Computed values

Crystal, Space group, Method, "Near-Fermi-level density of states (DOS, window half-width ≈ 0.2 eV) [states/eV per atom]", Average Fermi velocity [10⁵ m/s]
hexagonal W-Au compound WAu2, P6/mmm, OFR2, 0.985, 2.836